Calculations on C3H9Cl3GaOP (Cc) with r2SCAN+rVV10 yield a B$_{0}$ of 10 GPa. Calculations on Cu$_{2}$ScGaO$_{4}$ (P$\bar{3}$m1, #164) with r2SCAN yield a B$_{0}$ of 158 GPa. Calculations on La$_{4}$Ni$_{2}$InB$_{6}$ (R$\bar{3}$m, #166) with r2SCAN yield a B$_{0}$ of 88 GPa. Calculations on Ba2LaAsO6 (Fm-3m) with r2SCAN yield a B$_{0}$ of 140 GPa. Calculations on YAgOTe (P4/nmm, #129) with r2SCAN yield a B$_{0}$ of 77 GPa. Calculations on Pd(BF$_{4}$)$_{2}$ (C2/m, #12) with r2SCAN+rVV10 yield a B$_{0}$ of 24 GPa. Calculations on BaLaCuTiO$_{6}$ (Pmma, #51) with r2SCAN yield a B$_{0}$ of 183 GPa. Calculations on AgPO$_{3}$ (P2$_{1}$/c, #14) with r2SCAN yield a B$_{0}$ of 50 GPa. Calculations on La2Te4O11 (C2/c) with r2SCAN yield a B$_{0}$ of 49 GPa. With r2SCAN, we obtain for Sr2AgGeSi2 (Fmmm) a B$_{0}$ of 60 GPa. Calculations on NaOH (P2$_{1}$/m, #11) with r2SCAN+rVV10 yield a B$_{0}$ of 36 GPa. Calculations on KZnAs (P6$_{3}$/mmc, #194) with r2SCAN+rVV10 yield a B$_{0}$ of 38 GPa. With r2SCAN, we obtain for Sr5Al (P4/mmm) a B$_{0}$ of 16 GPa. Calculations on Y$_{4}$PtAl$_{3}$ (Pmm2, #25) with r2SCAN yield a B$_{0}$ of 71 GPa. Calculations on Mg$_{6}$RhAu$_{5}$ (Cmmm, #65) with r2SCAN yield a B$_{0}$ of 97 GPa. With r2SCAN, we obtain for Zr6CoGa2 (P-62m) a B$_{0}$ of 114 GPa.